Calculated properties

| crystal | symmetry | theory | result |
|---|---|---|---|
| Li$_{4}$Mn(BO$_{3}$)$_{2}$ | Pnnm, orthorhombic | r²SCAN+U shifted to the HSE06 gap | energy at which direct absorption first reaches 1 per micrometre 5.92 eV; calculated onset energy in excess of the band gap E$_{g}$ 1.01 eV; energy at which direct absorption first reaches 10 per micrometre 6.92 eV; direct optical absorption coefficient α at λ = 589 nm 0.00 per μm; maximum theoretical PV efficiency for a 0.5-micrometer-thick absorber (direct absorption only) 0.0 % |
| W$_{2}$O$_{3}$(PO$_{4}$)$_{2}$ | P2$_{1}$/m, monoclinic | r2SCAN meta-GGA | cell volume per atom 12.9 Å³/atom |
| Zr$_{6}$PdP$_{2}$ | P-62m, hexagonal | r2SCAN meta-GGA | R(450 nm) 53 %; R(550 nm) 58 %; R(633 nm) 56 %; R(650 nm) 58 % |
| Rb$_{3}$PdF$_{5}$ | P4/mbm, tetragonal | r2SCAN meta-GGA | cell volume per atom 19.6 Å³/atom |